Computed values

Sb₂Te₂Se (Immm) by WC → reflectance at 589 nm 68.13 %, extinction coefficient at 589 nm 4.920, refractive index at 193 nm 1.566, extinction coefficient at 193 nm 1.334
ordered Sn₀.₅Si₀.₅C₃ (Amm2), [010] axis strained uniaxially by -1% by r2SCAN+rVV10 (remark: doubtful: the k-mesh, or the interpolation on it, may be too coarse) → reflectance at 589 nm 14.43 %, refractive index at 589 nm 1.674, extinction coefficient at 589 nm 0.821